Calculated properties

With r²SCAN, we obtain for near-interface C_Si in SiO₂/4H-SiC (polar faces) (0.8 Å into the 4H-SiC from interface 1, the Si face, (0001), of 4H-SiC against SiO2, at a site bonded to 3 C + 1 O) (remark: one site in one model; shallow levels aren't counted; includes a wider rearrangement of the stack) a stable charge with the Fermi level at the VBM of 4H-SiC of 2 e and a stable charge with the Fermi level at the CBM of 4H-SiC of -1 e.